Simulation summary

| Compound | Case | Theory | Remark | Core-level O 1s binding energy (from the vacuum level of the adsorbate-free surface, calibrated to one measured line) [eV] |
|---|---|---|---|---|
| β-Si$_3$N$_4$ (0001) with surface densities of 6.0 nm⁻² for NH$_2$ and 6.0 nm⁻² for NH | O atom (bonded to C and Hf; accepting an H bond from N; one of 4 alike) of intact adsorbed Hf(OiPr)4, coverage 0.67 per nm² | r²SCAN ΔSCF on r²SCAN+rVV10 geometries | its lab check passed, but had no case like this | 534.94 |